Simulation summary

Calculations on orthorhombic Cu5Pt (Cmmm, no. 65) (+1% strain applied along the [001] axis) with PBEsol yield a N(E) within ~0.2 eV of EF of 0.318 states/eV per atom, a ΔE vs. the undeformed cell of 0.395 meV/atom and a stress along the uniaxial loading direction (positive for tension) of 1.072 GPa.
Calculations on rhombohedral NbZr3C4 (R-3m, no. 166) with revTPSS yield a N(E) within ~0.2 eV of EF of 0.268 states/eV per atom.
With PBEsol, we obtain for 211 MAX phase AlNb2C ((11-20) biaxial strain, ε = +1.6%) a N(E) within ~0.2 eV of EF of 0.410 states/eV per atom, a ΔE vs. the undeformed cell of 8.195 meV/atom and a mean in-plane stress σ∥ (positive = tensile) of 5.629 GPa.
With PBEsol, we obtain for HfZr2Se6 (P-3m1) (remark: doubtful) a N(E) within ~0.2 eV of EF of 0.284 states/eV per atom.
With PBE, we obtain for tetragonal CSi9 (I-4m2, no. 119) (remark: doubtful) a N(E) within ~0.2 eV of EF of 0.037 states/eV per atom.
Calculations on tetragonal CsI3 (I4/mmm, no. 139) with PBE+D3(BJ) (remark: doubtful) yield a N(E) within ~0.2 eV of EF of 1.175 states/eV per atom.
Calculations on tetragonal IrSrBaO4 (I4mm, no. 107) ([110]–[001] shear strain: +3%) with PW91 yield a N(E) within ~0.2 eV of EF of 0.532 states/eV per atom.
With PBE, we obtain for half-Heusler NiTiSb a N(E) within ~0.2 eV of EF of 1.048 states/eV per atom and an average Fermi velocity of 2.544 10⁵ m/s.
With PBEsol, we obtain for CuPt (P-6m2) (on the lattice of NiPt) (remark: doubtful) a N(E) within ~0.2 eV of EF of 0.414 states/eV per atom.
With PBE, we obtain for trigonal Ag4Li2O3 (P-3m1, no. 164) (at 8 GPa) a N(E) within ~0.2 eV of EF of 0.448 states/eV per atom.
Calculations on Heusler Ni2MnSi with PBEsol yield a N(E) within ~0.2 eV of EF of 0.686 states/eV per atom, an average Fermi velocity of 3.872 10⁵ m/s, an electron spin polarization in an energy window around EF of -30.22 % and a maximum atom-resolved spin moment of 3.200 μB.
Calculations on monoclinic Sn2Cu3Ni3 (Pm, no. 6) with WC yield a N(E) within ~0.2 eV of EF of 0.485 states/eV per atom.